Calculated properties

At the DFT-r2SCAN level, LiTiRhPb (space group F-43m) (at 10 GPa) (remark: without LO-TO splitting) shows a highest Γ-point phonon frequency of 416 cm-1.
At the DFT (LDA) level, AuGaLiY (space group F-43m) shows a formation enthalpy of -0.7 eV per atom.
At the PBEsol+SOC level, MoReV₂ (space group F-43m) shows a DOS within ~0.2 eV of EF of 0.489 states/eV per atom.
According to PET-OMAD-S (machine-learned potential), LuO₈Si₂Ta (space group I-4m2) has a lowest Γ-point phonon frequency excluding acoustic modes (imaginary reported as negative) of 139.4 cm-1, a mean κ_lat (T = 300 K) of 12.38 W m⁻¹ K⁻¹, an in-plane (⊥ c) lattice thermal conductivity at 300 K of 11.37 W m⁻¹ K⁻¹, a lattice thermal conductivity in the c direction at 300 K of 14.42 W m⁻¹ K⁻¹ and a Tr(κL)/3 at 300 K with zero isotopic mass variance of 12.40 W m⁻¹ K⁻¹.
At the DFT-r2SCAN level, NiAu3 (space group I4/mmm) shows a DOS within ~0.2 eV of EF of 0.552 states/eV per atom, a direction-averaged Drude plasma frequency of 6.131 eV, an in-plane Drude plasma frequency of 6.101 eV, a Drude plasma energy ħω_p along the c axis of 6.189 eV, a mean ρ0 × λ over crystal directions of 9.252 10⁻¹⁶ Ω m² and a bulk resistivity × MFP, basal plane of 9.391 10⁻¹⁶ Ω m².
At the PET-OMat-S (machine-learned potential) level, Y2ZnC (space group P63/mmc) shows a volume per atom of 21 Å3/atom.
At the DFT-r2SCAN level, Ag₂HfLiNaS₄ (space group P-42m) ((001) in-plane biaxial strain of +1%) shows a static dielectric constant ε0 of 7.
According to DFT (LDA), C₃Mg₂N₆Zn (space group C2/m) has an average high-frequency dielectric constant of 3.841 and a polarization-averaged long-wavelength refractive index of 1.960.